DFT results

## alpha-cristobalite SiO₂ (101) surface carrying 4.9 × 10¹⁴ single silanols/cm², band of the bend of OH bonded to Si (mixed with the Si-O stretch of OH bonded to Si; motion of the slab's own bonds; 3 modes per cell) at the reacting site after the step O-SiMe3* + AlMe3 → O-AlMe2* + SiMe4 (earlier: SiMe3(NMe2) binds at O-H and loses NMe2 as HNMe2), simulation cell of 1.6 nm²
r²SCAN+rVV10 results
remark: such values missed their lab check in r2SCAN+rVV10; the product may have lower forms
lower end of the band's harmonic frequency range: 879 1/cm
highest harmonic frequency in the band: 905 1/cm
harmonic frequency ω seen with the IR field perpendicular to the surface plane: 898 1/cm
ω_harm (E ∥ surface): 891 1/cm